Calculated properties

TaIrPtAl (space group R3m) by HISS (remark: doubtful: it relaxed to a cell whose proportions differ from the given one's by over 8%) => calculated band gap 0.00 eV